Simulation summary

1. AlV2Ta [Fm-3m, no. 225]: DFT-r2SCAN E_form -0.32 eV per atom
2. BeHgSe2 [Pca2_1, no. 29]: r2SCAN+rVV10 total magnetic moment per atom 0.00 μ_B/atom